Computed values

Pt2Si in I4/mmm, free-standing 0.81 nm thick (112) film, 4 atomic layers by DFT-r2SCAN -> relaxed interlayer distance between layers 1 and 2 from the top 1.983 angstrom, relaxed interlayer distance between layers 2 and 3 from the top 2.004 angstrom, relaxed interlayer distance between layers 3 and 4 from the top 1.983 angstrom
TaP in I4$_{1}$md, #109, suspended (001)-oriented film, 2.85 nm in thickness,, 20 atomic layers, unlike faces with the top one Ta-terminated by DFT-r2SCAN (remark: magnetic here, unlike the bulk, perhaps spuriously) -> relaxed interlayer distance between layers 1 and 2 from the top 0.765 angstrom, relaxed interlayer distance between layers 2 and 3 from the top 1.935 angstrom, relaxed interlayer distance between layers 3 and 4 from the top 0.956 angstrom
Mo in Im$\bar{3}$m, #229, suspended (110)-oriented film, 2.9 nm in thickness,, 13 atomic layers, with 7.1 F atoms/nm² adsorbed in an ordered layer on the top face by DFT-r2SCAN -> relaxed interlayer distance between layers 1 and 2 from the top 2.183 angstrom, relaxed interlayer distance between layers 2 and 3 from the top 2.245 angstrom, relaxed interlayer distance between layers 3 and 4 from the top 2.233 angstrom
HfN in Fm$\bar{3}$m, #225, suspended (111)-oriented film, 1.69 nm in thickness,, 13 atomic layers, both faces Hf-terminated by DFT-r2SCAN (remark: magnetic here, unlike the bulk, perhaps spuriously) -> relaxed interlayer distance between layers 1 and 2 from the top 1.311 angstrom, relaxed interlayer distance between layers 2 and 3 from the top 1.230 angstrom, relaxed interlayer distance between layers 3 and 4 from the top 1.342 angstrom